First-principles data

tetragonal niobium phosphide (NbP) [I41md], (110) face, d_slab = 7.0 Å; MACE-MPA-0+D3(BJ) (machine-learned potential); surface energy 2.67 J/m²
orthorhombic CaCdS2O8 [Amm2], (010) face, d_slab = 6.9 Å; revPBE+D3 (remark: doubtful: it includes the strain energy of another functional's geometry); surface energy 0.49 J/m²
TiNbB2 [Amm2], (010) surface, 8.2 Å film; PBEsol; surface energy 3.83 J/m²
hexagonal NaBeAs [P63/mmc], (11-20) face, d_slab = 5.7 Å; PET-OMat-S (machine-learned potential); surface energy 0.80 J/m²
orthorhombic Ga2AlSbAs2 [Imm2], (010) face, d_slab = 8.3 Å; PBEsol; surface energy 0.63 J/m²
WC-type niobium nitride, (11-20) face, d_slab = 14.8 Å; PBE; surface energy 2.86 J/m²
tetragonal WGeSi [I4mm], (110) face, d_slab = 18.4 Å; SevenNet-0 (machine-learned potential); surface energy 0.94 J/m²
L10 CoPt [P4/mmm], (110) face, d_slab = 3.8 Å; PET-OMat-S (machine-learned potential); surface energy 2.12 J/m²
orthorhombic La3Sc [Imm2], (100) face, d_slab = 9.0 Å; PET-OMAD-S (machine-learned potential); surface energy 0.82 J/m²
monoclinic In3Ga2Sb5 [C2], (100) face, d_slab = 10.1 Å; PBEsol; surface energy 0.60 J/m²
titanium nitride (TiN), (001) face, d_slab = 12.7 Å; PET-OMAD-S (machine-learned potential); surface energy 1.35 J/m²
orthorhombic nickel diantimonide (NiSb2) [Pnnm], (010) face, d_slab = 12.7 Å; PBE; surface energy 0.75 J/m²
monoclinic PdNiGe2 [P21/m], (010) face, d_slab = 5.3 Å; PBE; surface energy 1.16 J/m²
tetragonal cesium superoxide, (001) face, d_slab = 14.3 Å; r2SCAN (remark: doubtful: it includes the strain energy of another functional's geometry); surface energy 0.13 J/m²
trigonal Ge3C [P3m1], (11-20) face, d_slab = 7.1 Å; PBE (remark: doubtful: it includes the strain energy of another functional's geometry); surface energy 0.23 J/m²
monoclinic PdAg2 [C2/m], (100) face, d_slab = 16.9 Å; PBEsol; surface energy 1.55 J/m²
L12 MnPt3 [Pm-3m], (111) surface, 11.2 Å film; PW91 (remark: doubtful: it includes the strain energy of another functional's geometry); surface energy 1.75 J/m²
orthorhombic Co2PAs [Pmn21], (010) face, d_slab = 10.4 Å; SevenNet-l3i5 (machine-learned potential); surface energy 1.43 J/m²
rhombohedral ScAlN2 [R3m], (11-20) face, d_slab = 9.8 Å; PET-OMAD-S (machine-learned potential); surface energy 1.47 J/m²
orthorhombic Pb5S3Se2 [Immm], (010) face, d_slab = 12.2 Å; PW91 (remark: doubtful: it includes the strain energy of another functional's geometry); surface energy 0.23 J/m²
TiSi2-type titanium digermanide, (001) face, d_slab = 10.9 Å; r2SCAN; surface energy 1.65 J/m²
orthorhombic Pt3Au2Ag [Amm2], (010) face, d_slab = 6.9 Å; PBEsol; surface energy 1.74 J/m²
orthorhombic Ta3CN2 [Amm2], (010) face, d_slab = 9.2 Å; PW91 (remark: doubtful: it includes the strain energy of another functional's geometry); surface energy 3.28 J/m²
orthorhombic SrBiO2I [Cmcm], (100) face, d_slab = 11.7 Å; PBEsol; surface energy 0.89 J/m²